Simulation summary

TASK predicts that O_i near the a-HfO₂/1L-MoS₂ interface (layer: amorphous HfO₂, distance from interface 1: 5.5 Å, bonded atoms: 1 Hf + 1 O (charge +1), 3 Hf (charge -2)) (remark: one site in one model; a metastable level in HSE06; includes a wider rearrangement of the stack; the defect moves or rebonds away from this site; its depth differs with its charge; the same calculation in HSE06 missed its lab check) has a 0/-1 transition energy above the valence-band top of single-layer MoS₂ of 0.85 eV.
r²SCAN+rVV10 gives a V_S–F complex near the a-SiO₂/1L-MoS₂ interface (d = 1.5 Å from interface 1 into ML MoS₂) (remark: one site in one model; the same calculation in HSE06 missed its lab check) a +1/0 transition energy above the valence-band top of single-layer MoS₂ of 0.95 eV and a 0/-1 transition energy above the valence-band top of single-layer MoS₂ of 1.70 eV.
TASK gives V_O near the a-Al₂O₃/1L-MoS₂ interface (interface 1, depth 1.5 Å into a-Al₂O₃, 3 aluminum neighbors) (remark: one site in one model; one charge is only metastable; includes a wider rearrangement of the stack; not converged with the cell's size; a charge may be bound only by the small cell; a lower structure may be missing; the same calculation in HSE06 missed its lab check) a +2/+1 transition energy above the valence-band top of single-layer MoS₂ of 4.24 eV.